Simulation summary

Compound	System	Functional	Remark	Thermodynamic charge-state transition energy (+2/+1) measured from the valence band top of 4H-SiC [eV]
Si-for-C substitution in the near-interface region of the SiO2/4H-SiC(1-100) stack	0.7 Å into the 4H-SiC from interface 1, at a site bonded to 4 Si	TASK	one site in one model; includes a wider rearrangement of the stack; the same calculation in HSE06 missed its lab check	0.31